Computed values

| Formula | Space group | System | Theory | Remark | Result |
|---|---|---|---|---|---|
| ditantalum silicide (Ta$_2$Si) | I4/mcm, no. 140 | substrate-free layer, 0.29 nm thick, parallel to the (110) plane, 3 atomic planes, both surfaces ending in Ta 0.75 Å above the adjacent Si plane as cut | DFT (r2SCAN) | the relaxation wasn't fully converged; magnetic here, unlike the bulk, perhaps spuriously | separation of atomic planes 1 and 2 from the top after relaxation 0.509 angstrom; separation of atomic planes 2 and 3 from the top after relaxation 0.488 angstrom |
| a single Mn adatom on Pd(100) | - | - | r2SCAN+rVV10 | this method missed its lab check on barriers; the slab's magnetism may be an artefact | activation energy for adatom hopping along the easiest direction 0.758 eV; energy barrier for the exchange mechanism with a surface atom 0.886 eV |
| Mo at the coincidence boundary between Cu (111) and hexagonal wurtzite AlN (000$\bar{1}$) terminated by N | - | solute coverage 1 atom per 0.72 nm², 13:9 coincidence cell, 13.9° rotation, AlN strained -2.2% and -2.2% | DFT (r2SCAN) | not checked against measurements; an idealized interface, with no sites tried inside the AlN; the cell's two interfaces act on each other across the thin layer; the fracture surfaces are metastable; the conductor would break within itself first | E$_{seg}$^FS, solute from a bulk substitutional site in Cu to the Cu fracture surface (negative = binding) -0.41 eV |
| wurtzite ZnO co-doped with Na (25% of cation sites) and In (25% of cation sites) | - | σ = 0, single SQS configuration, Zn$_{24}$Na$_{12}$In$_{12}$O$_{48}$ | DFT (r2SCAN) | not checked against measurements | cell parameter a 3.440 angstrom; lattice constant c 5.184 angstrom |
| reaction SiCH3* → CH3* + Si* on Si-terminated IrSi(011) (axes b < a < c) precovered with 12.7 Si per nm² | - | surface cell area 1.57 nm² | optB88-vdW//rev-vdW-DF2 | the same calculation in rev-vdW-DF2 missed its lab check on clean surfaces' barriers; the surface itself rearranges | E$_{TS}$ − E$_{IS}$, with the adsorbed reactant as initial state 1.58 eV; reverse E$_a$ relative to isolated adsorbed products 1.84 eV |
| aqueous scission of the germanium–oxygen bond in Ge(OGeH$_3$)(OH)$_2$-OGeH$_3$ (a molecular model for GeO$_2$) by HF in the presence of H$_3$O⁺ | - | associative mechanism, 3 additional explicit waters, preformed etchant complex at 1 mol/L | ωB97M-V/SMD//B3LYP-D4 | this method missed its lab check | Gibbs free energy barrier at 25 °C (largest rise from the reactants or any preceding minimum) 27.0 kJ mol⁻¹; log10 of the Eyring rate constant per bond (s⁻¹) at 25 °C and 1 M preassociated etchant 8.1 |
| antiferrodistortive strontium titanium trioxide | - | $\mathrm{Rh_{Ti}}$ defect, charge +1, spin 1, about C1 symmetry, nucleus: O with 1 Ti at 1.93 Å, 1 Rh at 1.99 Å and 2 Sr at 2.67 to 2.70 Å, 1.99 Å from the atom with the most spin | hybrid DFT (HSE06) | some of the distortion may be the host's own | ¹⁷O A-tensor eigenvalue of smallest magnitude 1.94 MHz; intermediate-magnitude principal value of the ¹⁷O hyperfine tensor 3.04 MHz; principal component of A(¹⁷O) with the largest absolute value -5.56 MHz; core-polarization contribution to the ¹⁷O isotropic hyperfine coupling constant 1.17 MHz |
| adsorbed Ir monomer on compressively strained Pt(111) (3%, biaxial) | - | - | transition-state theory on RPBE with r2SCAN+rVV10's prefactor | not checked against measurements | per-path rate constant for hopping in the lowest-barrier direction at 25 °C 4.4e+08 s⁻¹; per-path rate constant for hopping in the lowest-barrier direction at 100 °C 2.2e+09 s⁻¹; per-path rate constant for hopping in the lowest-barrier direction at 250 °C 1.4e+10 s⁻¹; per-path rate constant for hopping in the lowest-barrier direction at 400 °C 3.8e+10 s⁻¹ |
| ZnTe (F-43m) with Br on 6.25% of the Te sites (1.1×10²¹ cm⁻³) | - | periodic array of neutral dopants, at the undoped r2SCAN+rVV10 lattice, no spin-orbit coupling | LAK on r2SCAN geometries | not checked against measurements | rms electron–defect scattering matrix element of the dopant multiplied by supercell volume Ω, for q = 1.03 Å⁻¹ at 0.39 eV from the conduction band edge 87 eV Å³ |
| amorphous In-Ga-Zn oxide (In:Ga:Zn = 1:4:1) | - | Zn atom (bonded to 3 O and 1 H; to 4 O without the defect; 1.84 Å from the defect) at an O vacancy holding one H (charge +1; as H on metal; the missing O was bonded to 1 In, 1 Ga and 1 Zn; nearest metals Ga at 2.1 Å, Zn at 2.1 Å, In at 2.7 Å, Ga at 2.7 Å and Zn at 3.1 Å) | DFT (r2SCAN) | such values missed their lab check; a learned potential made the glass | C_Q (e²qQ/h) of ⁶⁷Zn 26.9 MHz; electric-field-gradient (EFG) asymmetry η 0.52 |
| a-In–Ga–Zn–O with cation ratio In:Ga:Zn = 1:2:1 | - | 11 O atoms (those within 4 Å of the defect) at an O vacancy (charge 0; the missing O was bonded to 1 In and 2 Ga; nearest metals Ga at 1.5 Å, Ga at 1.6 Å, In at 2.3 Å, Zn at 2.9 Å and Zn at 2.9 Å) | DFT (r2SCAN) | not checked against measurements; a learned potential made the glass | mean initial-state O 1s core-level shift (CLS) in binding energy vs. the same atoms without the defect -0.06 eV |
| monoclinic hafnium(IV) oxide | P2$_1$/c, no. 14 | $\mathrm{W_{Hf}}$–$\mathrm{Sn_{Hf}}$, charge 0, spin 1, about C1 symmetry, nucleus: O with 1 W at 2.13 Å and 3 Hf at 2.14 to 2.26 Å, 2.13 Å from the atom with the most spin | r2SCAN on HSE06 geometries | in a test radical the isotropic part was over 25% off the all-electron value | Fermi contact hyperfine coupling a$_{iso}$ of ¹⁷O -3.49 MHz; ¹⁷O anisotropic HFCC A$_{aniso}$ (A∥ = A$_{iso}$ + 2A_aniso) -2.56 MHz |
| gaseous W(CO)5(py) | - | name: pentacarbonyl(pyridine)tungsten | ωB97X-D3(BJ) | - | min. W-C distance (centre to ligand) 1.989 angstrom; longest W(center)–C(ligand) distance 2.056 angstrom; W-N internuclear distance 2.296 angstrom; smallest C–W–C bond angle 89 °; widest angle at tungsten between two W–C bonds 178 °; smallest angle between W–C and W–N bonds at the same W atom 91 ° |
| 4L GaSe (AbbA BccB CaaC BccB stacking) | - | stacking notation starts at the bottom, capitals mark anions | optB86b-vdW | not checked against measurements | VBM energy with the top-side vacuum level set to zero -5.389 eV; CB edge position vs. top vacuum level -4.285 eV |
| Hf-doped Σ19 (116)[1$\bar{1}$0] symmetric tilt grain boundary in bcc Mo | - | 0.61 nm² per solute atom | RPBE | only its sign in r2SCAN was checked against measurements | Rice-Wang change in work of separation per solute atom, solute left in its as-cleaved position (negative if embrittling) 0.70 eV |
| bare GaN(10-10) | - | ordered monolayer of the carboxylic acid C11H5F17O2 (R-COOH → RCOO* + H*, R = 1H,1H,2H,2H-perfluorodecyl, H* on a surface anion), 2.43 molecules per nm², 2 per cell | rev-vdW-DF2 | not checked against measurements | reaction energy per molecule relative to the uncoated surface and gas-phase molecules (negative = favorable) -4.09 eV; area-normalized reaction energy with respect to the uncoated substrate and the vapor (negative values favorable) -10.0 eV/nm² |
| RuTi | Pm$\bar{3}$m, no. 221 | $\mathrm{Ge_{Ru}}$ defect | RPBE on r2SCAN geometries | not checked against measurements | solution energy of Ge relative to bulk Ge and bulk Ru 1.18 eV |
| restructured a-SiO$_2$ terminated by free OH after adsorption of 2.8 HCl molecules per nm² | - | 1.45 nm² surface cell | r2SCAN+rVV10 | a rebuilt layer, which a real surface needn't reach; one patch of a glass that a learned potential made | modification-induced vacuum level shift, measured against the potential deep inside the slab 0.33 eV |
| iridium (Ir) | Fm$\bar{3}$m, no. 225 | vacancy-assisted Cd migration, Ir-site substitutional–vacancy pair, vacancy also on the Ir site | optB86b-vdW on r2SCAN geometries | not checked against measurements | migration barrier in all three dimensions 2.51 eV; highest transition-state energy among the impurity hops, referenced to the ground-state impurity–vacancy complex 0.83 eV; vacancy–solute binding energy, positive for attraction 0.25 eV |
| amorphous In-Ga mixed oxide with a molar In-to-Ga ratio of 1:5 | - | O atom (bonded to 3 Ga; 3.19 Å from the defect) at an O vacancy (charge 0; the missing O was bonded to 3 Ga; nearest metals Ga at 1.5 Å, Ga at 1.7 Å, Ga at 1.9 Å, Ga at 3.6 Å and Ga at 3.6 Å) | HSE06 on r2SCAN geometries | such values missed their lab check; a learned potential made the glass | oxygen-17 quadrupolar coupling C_Q 6.21 MHz |
| monoclinic zirconium(IV) oxide | - | $\mathrm{Cl_{O}}$ defect, on O bonded to 3 Zr at 2.09 Å on average, magnetization 1 μB per cell at charge +2 and 0 μB per cell at charge +1 | DD-r2SCAN | one charge is never the lowest (negative U); the host itself traps this carrier about as well | charge-state transition level (2+/1+) referenced to the VBM 0.81 eV; charge-state transition level (2+/1+) under the CBM 5.20 eV |
| gas-phase dissociative electron attachment e⁻ + ZrCl2(OMe)2 → ZrCl2(OMe) + OCH3⁻ | - | - | CCSD(T)//ωB97X-D3(BJ) | not checked against measurements | thermodynamic energy threshold E$_{thr}$ at 0 K 3.50 eV |
| CuAu-I ordered InGaAs2 | P-4m2 | Ag on Ga's site, an ordered alloy, in its lowest form at each charge | hybrid DFT (HSE06) | the spin is unsure; not checked against measurements | acceptor ionization energy (0/1−) 0.14 eV; pressure coefficient of ε(0/-1) − E$_V$ 6 meV/GPa; pressure coefficient of E$_C$ − ε(0/-1) 98 meV/GPa |
| the reaction RuCl2(CO)3* → RuCl2(CO)2* + CO* on Ru(0001) precovered with 3.9 CH3 per nm² | - | 1.02 nm² cell | harmonic transition-state theory on optB88-vdW//rev-vdW-DF2 | the same calculation in rev-vdW-DF2 missed its lab check on clean surfaces' barriers; it may split as it lands; may be too fast, as any rise to the separated fragments isn't counted | decadic logarithm of the forward rate coefficient in s⁻¹ at 200 °C 9.2; decadic logarithm of the forward rate coefficient in s⁻¹ at 300 °C 9.7; decadic logarithm of the forward rate coefficient in s⁻¹ at 400 °C 10.1 |
| amorphous In-Zn mixed oxide with a molar In-to-Zn ratio of 1:2 | - | O atom (neighbours Zn at 1.96 Å (which has 4 O), Zn at 2.09 Å (4 O), Zn at 2.10 Å (4 O), In at 2.21 Å (5 O); 3.03 Å from the defect) at an O vacancy (charge +2; the missing O was bonded to 4 Zn; nearest metals Zn at 2.0 Å, Zn at 2.4 Å, Zn at 2.8 Å, Zn at 2.8 Å and Zn at 3.1 Å) | LAK on r2SCAN geometries | such values missed their lab check; a learned potential made the glass; includes a lasting rearrangement of the glass | oxygen-17 quadrupolar coupling C_Q 2.80 MHz; electric-field-gradient (EFG) asymmetry η 0.42 |
| vanadium trialuminide (VAl$_3$) | I4/mmm, no. 139 | D0₂₂, ideal tension in [001], relaxed transverse and shear stresses | DFT (r2SCAN) | run without spin, though a magnetic state lies lower at the highest stress | minimum eigenvalue of the acoustic tensor at 12.5% tensile strain 29.2 GPa; minimum eigenvalue of the acoustic tensor at 15% tensile strain 18.2 GPa |
| Lu-doped antipolar orthorhombic Pbca Hf$_{0.5}$Zr$_{0.5}$O$_2$ with 6.25% Lu on the cation sites and 1.56% charge-compensating O vacancies on the O sites | - | lattice-matched to the polar phase's (001) plane under 0% biaxial strain, own minimum-energy orientation, cation disorder from a single Hf$_{15}$Zr$_{15}$Lu$_2$O$_{63}$ SQS | r2SCAN+rVV10 | - | volume per cation site 33.68 Å³; σ$_∥$ (mean in-plane stress, tensile positive) 1.6 GPa |
| Si$_{0.5}$Ge$_{0.5}$(100) with OH and H coadsorbed at the Si and Ge sites, respectively, of every dimer, on alternate sides of the row | - | surface Ge atom (bonded to H, Si and Ge, and to N of the adsorbate; 1.6 Å below the adsorbate-free surface's top heavy atom) beside reacted NF3 (split into F2N (on Ge) and F (on Si)), 0.82 nm⁻² coverage | HSE06 ΔSCF on r2SCAN+rVV10 geometries | one random arrangement of the alloy; a 3p hole stands in for the 3d one; other products may be lower | BE(Ge 3d5/2) relative to E$_{vac}$ of the surface prior to adsorption (single-line experimental calibration) 34.27 eV; Ge 3d5/2 core-level shift with respect to the substrate line 0.85 eV |
| CdTe (F-43m) with N on 3.12% of the Te sites (4.5×10²⁰ cm⁻³) | - | periodic array of neutral dopants, at the undoped r2SCAN+rVV10 lattice, no spin-orbit coupling | DFT (r2SCAN) | not checked against measurements | height of the valence-band maximum (VBM) above the Fermi energy 0.111 eV; E$_C$ − E$_F$ 1.102 eV |
| amorphous Ga-Zn mixed oxide with a molar Ga-to-Zn ratio of 2:1 | - | Zn atom (bonded to 4 O; 2.05 Å from the defect) at an O vacancy (charge +2; the missing O was bonded to 2 Ga and 1 Zn; nearest metals Ga at 1.9 Å, Ga at 2.0 Å, Zn at 2.0 Å, Zn at 3.2 Å and Ga at 3.3 Å) | LAK on r2SCAN geometries | such values missed their lab check; a learned potential made the glass; includes a lasting rearrangement of the glass | C_Q (e²qQ/h) of ⁶⁷Zn 22.2 MHz |
| bare (001) surface of C54-TiSi$_2$ | - | C atom (in C2H6N; bonded to 3 H and N; one of 2 alike) of reacted ZrCp(NMe2)3 (split into C9H17N2Zr (on Si and Ti) and C2H6N (on Ti)), 0.64 nm⁻² coverage | PBEsol ΔSCF on r2SCAN+rVV10 geometries | its lab check passed, but had no case like this; the thin slab distorts; the surface is metastable, as it has a lower form; other products may be lower | binding energy of the C 1s photoemission line (zero at the Fermi level, calibrated using one measured line) 285.35 eV |
| ordered Hf$_{0.5}$Zr$_{0.5}$O$_2$ | Pc, no. 7 | $\mathrm{Mn_{Hf}}$ defect, polar orthorhombic phase, Hf and Zr in alternate (001) planes, charge -1, spin 2, about C1 symmetry, nucleus: Hf with 7 O at 2.04 to 2.28 Å, 3.69 Å from the atom with the most spin, mean of 2 alike | PBEsol on HSE06 geometries | hardly checked against measurements for such a metal; the isotropic part lacks core polarization | isotropic component of the ¹⁷⁷Hf hyperfine tensor 0.79 MHz; axial part (A∥ − A$_{iso}$)/2 of the ¹⁷⁷Hf hyperfine tensor 0.14 MHz |